First-principles data

r²SCAN+rVV10 gives the reaction O-H* + O-SnMe(NMe2)2* → (O)2SnMe(NMe2)* + HNMe2 (later ligand exchange; following O-H* + SnMe(NMe2)3 → O-SnMe(NMe2)2* + HNMe2; the grafted Sn is bonded to one O and one OH of the surface) on rutile SnO2(110), hydroxylated with 4.7 terminal OH/nm² and 4.7 bridging OH/nm² (1.29 nm² cell) (remark: this method missed its lab check on barriers; other bonds change too; sensitive to the slab's thickness) a backward barrier from the adsorbed products of 0.42 eV and an energetic span of the reaction path, desorption included (largest rise from any state to a later one) of 0.88 eV.

RPBE//r²SCAN+rVV10 predicts that the reaction La* + 3 F* + 3 Htfac(g) → La vacancy + La(tfac)3(g) + 3 HF(g) (tfac = trifluoroacetylacetonate) at a top La atom (originally bonded to 9 F) on LaF3(0001) (1.33 nm² cell) (remark: r2SCAN+rVV10 missed its lab check on which materials etch) has an overall energy of reaction per atom etched of 2.84 eV.

TASK on r²SCAN geometries gives AlSb (F-43m) with 6.25% of the Al atoms replaced by Cd (1.1×10²¹ cm⁻³) (periodic array of neutral dopants, at the undoped r2SCAN+rVV10 lattice, no spin-orbit coupling) (remark: not checked against measurements) a doping-induced shift of the lowest sublevel of the split valence band edge of -0.695 eV, a Bloch spectral weight of the lowest level of the split VBM of 9 %, a doping-induced shift of the second-lowest sublevel of the split valence band edge of 0.184 eV and a weight of the second-lowest split VBM level in the spectral function of 89 %.

DD-PBE0 on HSE06 geometries predicts that the Ta–Ba complex (Ta_Hf–Ba_Hf) in monoclinic HfO2 (space group P21/c) (charge 0, spin 1/2, about C1 symmetry, nucleus: O with 1 O at 2.04 Å and 4 Hf at 2.13 to 2.77 Å, with the most spin) (remark: this charge is never the stable one) has an a_iso(¹⁷O) of -80.1 MHz, an anisotropic part b of the ¹⁷O hyperfine interaction (A∥ = a_iso + 2b) of -86.3 MHz, an electric quadrupole interaction constant eQV_zz/h of O-17 of -7.36 MHz and a local spin population from Voronoi analysis of 0.523 electrons.

binary-encounter-Bethe (BEB) theory on G0W0 levels//ωB97X-D3(BJ) gives gaseous GeMe2(OMe)2 (name: dimethoxydimethylgermane) (remark: not checked against measurements) a σ_ion (total, electron impact, 12 eV) of 0.501 Å², a σ_ion (total, electron impact, 15 eV) of 2.04 Å², a σ_ion (total, electron impact, 20 eV) of 6.32 Å², a σ_ion (total, electron impact, 30 eV) of 12.6 Å², a σ_ion (total, electron impact, 50 eV) of 18.0 Å² and a σ_ion (total, electron impact, 70 eV) of 19.3 Å².

r2SCAN gives B_i migration in vanadium silicide (VSi2) (space group P6222) (at the highest saddle for diffusion in three dimensions, B next to 3 Si and 3 V) a minimum B-Si distance of 1.82 Å, a minimum B-V distance of 1.84 Å, a separation of the boron atom from the closest ideal B-neighboring silicon lattice site of 1.16 Å and a site-to-site distance d for the B jump of 3.08 Å.

RPBE at r²SCAN's lattice gives Cl on Se's site next to interstitial H in zinc-blende ZnSe (space group F-43m) (charge 0, C2v symmetry) a H–Zn separation averaged over 2 neighbours of the defect's hydrogen atom (64-site supercell, single-k-point sampling) of 1.699 Å and a Cl–Zn separation averaged over 2 neighbours of the defect's chlorine atom (64-site supercell, single-k-point sampling) of 2.385 Å.

rev-vdW-DF2 predicts that outward diffusion of H at the Ti(0001) surface (1.9 H atoms/nm², from its most stable site 2.15 to 4.3 Å deep to that up to 2.15 Å deep) (remark: this method missed its lab check; magnetic, but relaxed without spin) has a ZPE-uncorrected overall barrier of 0.51 eV, a ΔZPE‡ of 0 eV and a frequency prefactor evaluated at 300 °C of 9.3e+12 s⁻¹.

HSE06 on r²SCAN+rVV10 geometries gives perovskite-structured NdAlO3 (stress-free, space group R-3c) (remark: not checked against measurements; 4f levels left out) a computed E_gap of 5.6 eV.

HSE06 on r²SCAN geometries predicts that an O atom (bonded to 2 In and 1 Ga; 2.47 Å from the defect) at an O vacancy holding one H (charge +1; as H on metal; the missing O was bonded to 1 In and 2 Ga; nearest metals Ga at 1.8 Å, Ga at 1.9 Å, In at 2.1 Å, Ga at 3.0 Å and Ga at 3.3 Å) in amorphous In-Ga oxide (In:Ga = 1:2) (remark: such values missed their lab check; a learned potential made the glass) has a ¹⁷O quadrupolar coupling constant C_Q of 6.29 MHz.

ωB97M-V//ωB97X-D3(BJ) gives the gas-phase dissociation Pt(CO)2(PMe3)⁺ → Pt(CO)(PMe3)⁺ + CO (remark: not checked against measurements; far from the other functionals) an energy change on dissociation at 0 K of 1.17 eV.

r²SCAN (VASP) predicts that interstitial He at the coherent twin boundary on (111) in Al (space group Fm-3m) (relative to its lowest site in the bulk) (remark: not checked against measurements) has a site energy ΔE for 3-fold Al coordination, 0.0 Å from the central plane of the planar defect of -0.240 eV, a site energy ΔE for 1-fold Al coordination, 1.1 Å from the central plane of the planar defect of -0.050 eV, a site energy ΔE for 4-fold Al coordination, 1.5 Å from the central plane of the planar defect of 0.030 eV, a site energy ΔE for 4-fold Al coordination, 3.8 Å from the central plane of the planar defect of 0.041 eV and a site energy ΔE for 4-fold Al coordination, 6.2 Å from the central plane of the planar defect of 0.090 eV.